Q: What does r2SCAN + Kubo-Greenwood on PBEsol geometries give for disorder due to antisite defects in RuAl (#221) (S = 0.75 on a scale from 0 (random) to 1 (ordered), ferromagnetic start, no lattice vibrations, directional average) (remark: not checked against measurements; some moments ended antiparallel, which may not be the lowest order; this functional tends to overestimate metals' moments)?
A: The residual resistivity ρ_↑ of the spin channel parallel to the initial magnetic moments is 350 μΩ-cm and the ρ_0↓ (↓ = spin antiparallel to the starting moments) is 340 μΩ-cm.

Task: estimate the PBEsol + Kubo-Greenwood result for amorphous Ni36Al24O40 (melt-quenched, begun with parallel moments, atoms at rest) (remark: this method missed its lab check on glasses; the cells have too few levels near the Fermi level for a sure extrapolation; the true value may be far higher, owing to localization; its elements have begun to separate, so it may depend on the cell's size; one sample has a void; a learned potential made the glass).
Answer: single-channel residual resistivity for spin along the starting moments 2900 μΩ-cm and residual resistivity of the antiparallel spin channel taken alone 920 μΩ-cm

Task: estimate the r2SCAN + Kubo-Greenwood on PBEsol geometries result for randomly located silicon vacancy defects (V_Si) in TiSi (#62) (3.1 per 100 lattice sites, i.e. 6% of the Si sublattice, ferromagnetic initialization, static lattice, directionally averaged) (remark: may be somewhat high, as the method gives the perfect crystal a resistivity too; the host has few or slow carriers, so it may be off severalfold; this functional tends to overestimate metals' moments; relaxed without spin).
Answer: residual resistivity ρ_↑ of the spin channel parallel to the initial magnetic moments 250 μΩ-cm and ρ_0↓ (↓ = spin antiparallel to the starting moments) 290 μΩ-cm

Q: What does LDA + Kubo-Greenwood on PBEsol geometries give for disorder due to antisite defects in ScAl (#221) (S = 0.00 on a scale from 0 (random) to 1 (ordered), ferromagnetic start, no lattice vibrations, directional average) (remark: not checked against measurements; the lattice partly rebuilt itself on relaxing; a cell changed shape, which a film might not allow; relaxed without spin)?
A: The residual resistivity ρ_↑ of the spin channel parallel to the initial magnetic moments is 340 μΩ-cm and the ρ_0↓ (↓ = spin antiparallel to the starting moments) is 340 μΩ-cm.

Q: What does PBEsol + Kubo-Greenwood give for disorder due to antisite defects in VSi2 (#180) (S = 0.76 on a scale from 0 (random) to 1 (ordered), ferromagnetic start, no lattice vibrations, directional average) (remark: not checked against measurements; the host has few or slow carriers, so it may be off severalfold)?
A: The residual resistivity ρ_↑ of the spin channel parallel to the initial magnetic moments is 410 μΩ-cm and the ρ_0↓ (↓ = spin antiparallel to the starting moments) is 410 μΩ-cm.

Q: What does PBEsol + Kubo-Greenwood give for amorphous Co65Ta35 (a-Co65Ta35) (melt-quenched, ferromagnetic initial moments, static lattice) (remark: this method missed its lab check on glasses; from only two cells; a learned potential made the glass)?
A: The single-channel residual resistivity for spin along the starting moments is 300 μΩ-cm and the residual resistivity of the antiparallel spin channel taken alone is 290 μΩ-cm.